compound; symmetry; method; result
Nd(SO4)(OH); P21/c; r2SCAN; "average atomic basin volume of neodymium from Bader analysis 15.9 Å^3; average atomic basin volume of hydrogen from Bader analysis 2.3 Å^3; average atomic basin volume of sulfur from Bader analysis 3.3 Å^3; average atomic basin volume of oxygen from Bader analysis 14.1 Å^3"
LaCuAl4; Cmcm; r2SCAN; "average atomic basin volume of lanthanum from Bader analysis 22.2 Å^3; average atomic basin volume of copper from Bader analysis 25.3 Å^3; average atomic basin volume of aluminum from Bader analysis 16.2 Å^3"
Rb5KTe3; C2/c; r²SCAN+rVV10; "average atomic basin volume of rubidium from Bader analysis 33.1 Å^3; average atomic basin volume of potassium from Bader analysis 26.5 Å^3; average atomic basin volume of tellurium from Bader analysis 70.2 Å^3"
Y5Si4; P21/c; r2SCAN; "average atomic basin volume of yttrium from Bader analysis 17.2 Å^3; average atomic basin volume of silicon from Bader analysis 31.2 Å^3"